Simulation summary

| Formula | System | Method | Remark | Doping-induced change in vacuum-level offset (absolute value) [eV] |
|---|---|---|---|---|
| a free-standing (101) film of 6 cation layers cut from tetragonal (P42/nmc) Hf0.5Zr0.5O2 | indexed on a 3.6 × 3.6 × 5.2 Å cell, Hf and Zr in alternate planes, bare, doped with 2 N for O and 1 O vacancy per 45 Å² cell, dopants in the middle layers | PBEsol on r²SCAN+rVV10 geometries | not checked against measurements; the doped film is only metastable; includes a rearrangement of a face | 0.27 |